compound; space group; case; theory; remark; ²⁹Si a_iso [MHz]; silicon-29 dipolar hyperfine coupling constant (A∥ − A_iso)/2 [MHz]
diamond cubic Si; Fd-3m; interstitial Cl, charge 0, spin 1/2, about C2 symmetry, nucleus: Si with 4 Si at 2.33 to 2.36 Å, 5.51 Å from the atom with the most spin, mean of 4 alike; DD-PBE0 on HSE06 geometries; "the cell is far too small for this state; sensitive to the k-mesh; the isotropic part lacks core polarization"; -13.7; -0.44